Calculated properties

Formula; Case; Method; Remark; Result
bare WC(0001), ending in W; ordered monolayer of the phosphonic acid C6H7O3P (R-PO(OH)2 → RPO3H* + ½ H2, R = phenyl), grafting density 4.55 molecules/nm², 2 per simulation cell; rev-vdW-DF2; "this kind of calculation missed its lab check; such changes were mostly too negative"; ΔΦ -2.93 eV
bare Pd(111) surface; ordered monolayer of the thiol C4H10S (R-SH → RS* + ½ H2, R = butyl), grafting density 4.36 molecules/nm², 2 per simulation cell; rev-vdW-DF2; "this kind of calculation missed its lab check; r2SCAN+rVV10's magnetism here may be an artefact; such changes were mostly too negative"; ΔΦ -1.72 eV
bare Al(111) surface; ordered monolayer of the thiol C8H18S (R-SH → RS* + ½ H2, R = octyl), grafting density 4.15 molecules/nm², 2 per simulation cell; rev-vdW-DF2; "this kind of calculation missed its lab check; such changes were mostly too negative; a thicker slab binds a little more weakly"; ΔΦ -0.89 eV
unmodified MgO (100) surface; ordered monolayer of the carboxylic acid C5H10O2 (R-COOH → RCOO* + H*, R = butyl, H* on a surface anion), grafting density 3.25 molecules/nm², 2 per simulation cell; BEEF-vdW on rev-vdW-DF2 geometries; "this kind of calculation missed its lab check; such changes were mostly too negative"; Φ_coated − Φ_uncoated (step in E_vac at zero band bending) 0.56 eV